First-principles data

Calculations on orthorhombic Cd2SSe [Cccm, orthorhombic] with DFT (LDA) (remark: doubtful: it includes the strain energy of another functional's geometry) yield an energy of formation of -0.55 eV per atom.
With DFT-PBEsol, we obtain for tetragonal FeNi3 [I4/mmm, tetragonal] an energy of formation of -0.08 eV per atom.
With MS-B86bl, we obtain for Ta4Co3Ir3Al6 [Fmm2] (Fmm2 order with 75% unlike pairs) (remark: doubtful: it includes the strain energy of another functional's geometry) an energy of formation of -0.35 eV per atom.
With PET-OMAD-S (machine-learned potential), we obtain for rhombohedral WZr6 [R-3, rhombohedral] an energy of formation of 0.08 eV per atom.